First-principles data

| Crystal | Symmetry | Method | Result |
|---|---|---|---|
| rhombohedral Na3PtGa3O8 | R-3m | r²SCAN | mean net atomic charge of Na from Bader analysis 0.87 e; mean net atomic charge of Pt from Bader analysis 1.49 e; mean net atomic charge of Ga from Bader analysis 1.95 e; mean net atomic charge of O from Bader analysis -1.25 e |
| tetragonal Sr2Mg | I4/mmm | r²SCAN | mean net atomic charge of Sr from Bader analysis 0.89 e; mean net atomic charge of Mg from Bader analysis -1.78 e |
| tetragonal LaCoRuP2 | I-4m2 | r²SCAN | mean net atomic charge of La from Bader analysis 1.53 e; mean net atomic charge of Co from Bader analysis 0.12 e; mean net atomic charge of Ru from Bader analysis -0.20 e; mean net atomic charge of P from Bader analysis -0.73 e |
| orthorhombic V2Ru5Si | Pbam | r²SCAN | mean net atomic charge of V from Bader analysis 1.21 e; mean net atomic charge of Ru from Bader analysis -0.60 e; mean net atomic charge of Si from Bader analysis 0.60 e |
| Mn3GeN | I4/mcm | r²SCAN | mean net atomic charge of Mn from Bader analysis 0.85 e; mean net atomic charge of Ge from Bader analysis -0.91 e; mean net atomic charge of N from Bader analysis -1.65 e |
| tetragonal Pd17In4Se4 | I4/m | r²SCAN | mean net atomic charge of Pd from Bader analysis -0.16 e; mean net atomic charge of In from Bader analysis 0.84 e; mean net atomic charge of Se from Bader analysis -0.16 e |
| orthorhombic MgRuSi2 | Cmcm | r²SCAN | mean net atomic charge of Mg from Bader analysis 1.61 e; mean net atomic charge of Ru from Bader analysis -1.39 e; mean net atomic charge of Si from Bader analysis -0.11 e |
| rhombohedral Rb3Y3PuTe8 | R-3m | r2SCAN+rVV10 | mean net atomic charge of Rb from Bader analysis 0.79 e; mean net atomic charge of Y from Bader analysis 1.87 e; mean net atomic charge of Pu from Bader analysis 1.64 e; mean net atomic charge of Te from Bader analysis -1.20 e |
| monoclinic La8Ga2Sb | C2/m | r²SCAN | mean net atomic charge of La from Bader analysis 0.62 e; mean net atomic charge of Ga from Bader analysis -1.62 e; mean net atomic charge of Sb from Bader analysis -1.70 e |
| cubic Sc4IrGa12 | Im-3m | r²SCAN | mean net atomic charge of Sc from Bader analysis 1.48 e; mean net atomic charge of Ir from Bader analysis -1.40 e; mean net atomic charge of Ga from Bader analysis -0.38 e |
| tetragonal V2Pt9Zn | P4/mmm | r²SCAN | mean net atomic charge of V from Bader analysis 1.44 e; mean net atomic charge of Pt from Bader analysis -0.40 e; mean net atomic charge of Zn from Bader analysis 0.76 e |
| tetragonal La2YSnO | P4/mmm | r²SCAN | mean net atomic charge of La from Bader analysis 1.11 e; mean net atomic charge of Y from Bader analysis 1.34 e; mean net atomic charge of Sn from Bader analysis -2.03 e; mean net atomic charge of O from Bader analysis -1.53 e |
| monoclinic Sc2Nb3Ge4 | P2_1/c | r²SCAN | mean net atomic charge of Sc from Bader analysis 1.51 e; mean net atomic charge of Nb from Bader analysis 0.77 e; mean net atomic charge of Ge from Bader analysis -1.33 e |
| trigonal Pa2CH2 | P-3m1 | r²SCAN | mean net atomic charge of Pa from Bader analysis 1.70 e; mean net atomic charge of C from Bader analysis -2.01 e; mean net atomic charge of H from Bader analysis -0.69 e |
| orthorhombic Y3RhB7 | Cmcm | r²SCAN | mean net atomic charge of Y from Bader analysis 1.63 e; mean net atomic charge of Rh from Bader analysis -0.20 e; mean net atomic charge of B from Bader analysis -0.67 e |
| spinel CdCr2Se4 | Fd-3m | r²SCAN | mean net atomic charge of Cd from Bader analysis 0.82 e; mean net atomic charge of Cr from Bader analysis 1.29 e; mean net atomic charge of Se from Bader analysis -0.85 e |
| monoclinic Mg3Ag6Ga2 | C2/m | r²SCAN | mean net atomic charge of Mg from Bader analysis 1.53 e; mean net atomic charge of Ag from Bader analysis -0.68 e; mean net atomic charge of Ga from Bader analysis -0.25 e |
| tetragonal Sr8Bi4OF2 | I4/mmm | r2SCAN+rVV10 | mean net atomic charge of Sr from Bader analysis 1.43 e; mean net atomic charge of Bi from Bader analysis -2.01 e; mean net atomic charge of O from Bader analysis -1.55 e; mean net atomic charge of F from Bader analysis -0.92 e |
| monoclinic InVO4 | C2/m | r²SCAN | mean net atomic charge of In from Bader analysis 2.03 e; mean net atomic charge of V from Bader analysis 2.35 e; mean net atomic charge of O from Bader analysis -1.09 e |
| orthorhombic PrNiGa | Pnma | r²SCAN | mean net atomic charge of Pr from Bader analysis 1.28 e; mean net atomic charge of Ni from Bader analysis -0.79 e; mean net atomic charge of Ga from Bader analysis -0.49 e |
| rhombohedral Y4Ga3 | R-3 | r²SCAN | mean net atomic charge of Y from Bader analysis 1.38 e; mean net atomic charge of Ga from Bader analysis -1.84 e |
| Sr2Pt3GaSi4 | P-4m2 | r²SCAN | mean net atomic charge of Sr from Bader analysis 1.38 e; mean net atomic charge of Pt from Bader analysis -1.66 e; mean net atomic charge of Ga from Bader analysis 0.15 e; mean net atomic charge of Si from Bader analysis 0.52 e |
| trigonal NaCaNpCl6 | P-31c | r2SCAN+U | mean net atomic charge of Na from Bader analysis 0.90 e; mean net atomic charge of Ca from Bader analysis 1.60 e; mean net atomic charge of Np from Bader analysis 2.12 e; mean net atomic charge of Cl from Bader analysis -0.77 e |
| cubic Dy5Mg24 | I-43m | r²SCAN | mean net atomic charge of Dy from Bader analysis 0.84 e |
| rhombohedral SrRhCu2Ga4 | R-3m | r²SCAN | mean net atomic charge of Sr from Bader analysis 1.37 e; mean net atomic charge of Rh from Bader analysis -0.80 e; mean net atomic charge of Cu from Bader analysis -0.27 e; mean net atomic charge of Ga from Bader analysis -0.01 e |
| trigonal VFeRu | P-3m1 | r²SCAN | mean net atomic charge of V from Bader analysis 1.05 e; mean net atomic charge of Fe from Bader analysis 0.07 e; mean net atomic charge of Ru from Bader analysis -1.12 e |
| rhombohedral Ta2NbFe9 | R-3m | r²SCAN | mean net atomic charge of Ta from Bader analysis 0.97 e; mean net atomic charge of Nb from Bader analysis 1.13 e; mean net atomic charge of Fe from Bader analysis -0.34 e |
| tetragonal MgFeCrO4 | P4_122 | r2SCAN+U | mean net atomic charge of Mg from Bader analysis 1.75 e; mean net atomic charge of Fe from Bader analysis 1.91 e; mean net atomic charge of Cr from Bader analysis 1.86 e; mean net atomic charge of O from Bader analysis -1.38 e |
| RbAuPo | Pmma | r2SCAN+rVV10 | mean net atomic charge of Rb from Bader analysis 0.79 e; mean net atomic charge of Au from Bader analysis -0.39 e; mean net atomic charge of Po from Bader analysis -0.39 e |
| rhombohedral KScTeSe | R3m | r2SCAN+rVV10 | mean net atomic charge of K from Bader analysis 0.78 e; mean net atomic charge of Sc from Bader analysis 1.77 e; mean net atomic charge of Te from Bader analysis -1.21 e; mean net atomic charge of Se from Bader analysis -1.34 e |
| monoclinic Ca3Cu8Ga3 | C2/m | r²SCAN | mean net atomic charge of Ca from Bader analysis 1.37 e; mean net atomic charge of Cu from Bader analysis -0.43 e; mean net atomic charge of Ga from Bader analysis -0.23 e |
| tetragonal Ag2Au2Sn | P4/mbm | r²SCAN | mean net atomic charge of Ag from Bader analysis 0.18 e; mean net atomic charge of Au from Bader analysis -0.44 e; mean net atomic charge of Sn from Bader analysis 0.51 e |